First-principles data

Q: What does vdW-DF2 give for InGaAs2 (P3m1)?
A: The average volume per atom is 29.3 A^3/atom.

Task: estimate the r²SCAN+rVV10 result for BaHg2P2 (P-3m1, No. 164) (on the lattice of RaHg2P2).
Answer: density of states within about 0.2 eV of the Fermi energy 0.052 states/eV per atom

Q: What does HSE06+D3 give for C6H10Cl4N4Sn (P-1, No. 2) (at 1.5 GPa)?
A: The theoretical smallest direct gap is 2.430 eV.

Q: What does SevenNet-l3i5 (machine-learned potential) give for Pt2Mo-type VNi2 (Immm)?
A: The enthalpy of formation is -0.26 eV atom⁻¹.

Task: estimate the HSEsol result for TiMoTaC3 (P3m1, No. 156) (-1% uniaxial strain along [0001]).
Answer: density of states within about 0.2 eV of the Fermi energy 0.268 states/eV per atom

Task: estimate the rVV10 result for GeH2Br2 (C2/c).
Answer: average volume per atom 21.8 A^3/atom

Task: estimate the PBEsol result for BaLaC (P4/nmm, No. 129).
Answer: enthalpy of formation 0.17 eV atom⁻¹

Task: estimate the r2SCAN result for IrRu7 (Fm-3m, No. 225) (+0.75% shear strain between [110] and [001]).
Answer: density of states within about 0.2 eV of the Fermi energy 0.964 states/eV per atom, ΔE vs. the undeformed cell 0.656 meV/atom and τ 2.023 GPa